DFT results

With r²SCAN+rVV10, we obtain for Sb₂S₃ (100) deposited on BaO (100) a work of separation per unit area of 0.36 J/m^2, a shortest nearest-neighbour distance across the interface of 3.26 Å and an interface dipole potential step ΔV of 0.90 eV.
With r²SCAN+rVV10, we obtain for I-42d CuGaTe2(110) on R-3m RbTbSe2(10-14) a work of separation per unit area of 0.42 J/m^2, a shortest nearest-neighbour distance across the interface of 2.44 Å and an interface dipole potential step ΔV of 1.06 eV.
With r²SCAN+rVV10, we obtain for R-3 CrI3(0001) on Fm-3m Mg2Ge(111) a work of separation per unit area of 0.49 J/m^2, a shortest nearest-neighbour distance across the interface of 2.86 Å and an interface dipole potential step ΔV of 1.71 eV.
Calculations on a Pb (111)/B-terminated ReB₂ (0001) (rhenium diboride structure) stack with r²SCAN+rVV10 yield an interface separation energy of 0.88 J/m^2, a Wad (capped at 2γ_metal) of 0.88 J/m^2, a wetting angle θ of 28 ° and a film–substrate separation of 2.63 Å.
With r²SCAN+rVV10, we obtain for Pnma ZrGe(001) on Pnma MoO3(100) (remark: this method failed a lab check: work of separation) a work of separation per unit area of 1.64 J/m^2.
With r²SCAN+rVV10, we obtain for Pnma CaZrO3(010) on F-43m GaP(110) a work of separation per unit area of 1.14 J/m^2, a shortest nearest-neighbour distance across the interface of 1.98 Å and an interface dipole potential step ΔV of -1.79 eV.
Calculations on Ba₃As₂O₈ (0001) deposited on Pd₃P₂S₈ (0001) with r²SCAN+rVV10 yield a work of separation per unit area of 0.15 J/m^2, a shortest nearest-neighbour distance across the interface of 2.88 Å and an interface dipole potential step ΔV of -0.45 eV.
With r²SCAN+rVV10, we obtain for a Be (0001)/TiN (001) (rock salt structure) stack (remark: this method failed its lab check) an interface separation energy of 1.79 J/m^2, a Wad (capped at 2γ_metal) of 1.79 J/m^2 and a wetting angle θ of 96 °.